Simulation summary

Q: What does MACE-MPA-0 (machine-learned potential) give for MoO5W [No. 38] (remark: without LO-TO splitting)?
A: The ω_max(Γ) is 714 cm-1.

Q: What does rVV10 give for WOBr3 (tungsten(V) oxytribromide) [No. 12] (uniaxial strain ε = +2% along [100]) (remark: without LO-TO splitting)?
A: The ω_max(Γ) is 542 cm-1.

Q: What does r2SCAN give for Ag2InAlSe4 [I-4] (remark: without LO-TO splitting)?
A: The ω_max(Γ) is 346 cm-1.

Q: What does SOGGA give for BGa2InPSb3 [No. 8] (remark: without LO-TO splitting)?
A: The ω_max(Γ) is 598 cm-1.

Task: estimate the vdW-DF-cx result for hydrogen bromide phase III [No. 36] (at 0.5 GPa) (remark: without LO-TO splitting).
Answer: ω_max(Γ) 1862 cm-1

Q: What does LDA give for Ca2AgSi [Fm-3m] (remark: without LO-TO splitting)?
A: The ω_max(Γ) is 230 cm-1.

Q: What does PBEsol give for AgO2Sb [No. 62] (remark: without LO-TO splitting)?
A: The ω_max(Γ) is 556 cm-1.

Task: estimate the r2SCAN+D3(BJ)-ATM result for F2HK3 [No. 71] (remark: without LO-TO splitting).
Answer: ω_max(Γ) 706 cm-1